First-principles data

Ca4Au4AsP3 [Fmm2] by PBEsol => longitudinal wave speed cL in a polycrystal 4.038 km s⁻¹, vt (polycrystal) 2.130 km s⁻¹, ΘD (elastic) 257.3 K
BaSrC2O6 [Pm] by PBEsol => longitudinal wave speed cL in a polycrystal 4.675 km s⁻¹, vt (polycrystal) 2.404 km s⁻¹, ΘD (elastic) 330.4 K
Rb2MnI4 [I4/mmm] by PBEsol => longitudinal wave speed cL in a polycrystal 2.279 km s⁻¹, vt (polycrystal) 1.135 km s⁻¹, ΘD (elastic) 110.0 K
Gd5ScTeO12 [P1] by r2SCAN => longitudinal wave speed cL in a polycrystal 5.699 km s⁻¹, vt (polycrystal) 3.042 km s⁻¹, ΘD (elastic) 422.1 K
FeCo3Mn4 [Im-3m] by PET-OMat-S (machine-learned potential) => longitudinal wave speed cL in a polycrystal 5.821 km s⁻¹, vt (polycrystal) 3.379 km s⁻¹, ΘD (elastic) 495.5 K
Cs2HgSe [Fm-3m] by SevenNet-0 (machine-learned potential) => longitudinal wave speed cL in a polycrystal 2.112 km s⁻¹, vt (polycrystal) 1.133 km s⁻¹, ΘD (elastic) 109.7 K
LaZnGa [Ima2] by PBEsol => longitudinal wave speed cL in a polycrystal 4.122 km s⁻¹, vt (polycrystal) 2.454 km s⁻¹, ΘD (elastic) 290.3 K
Sc6Ni2PdZn3 [Cmmm] by r2SCAN => longitudinal wave speed cL in a polycrystal 5.418 km s⁻¹, vt (polycrystal) 2.962 km s⁻¹, ΘD (elastic) 379.3 K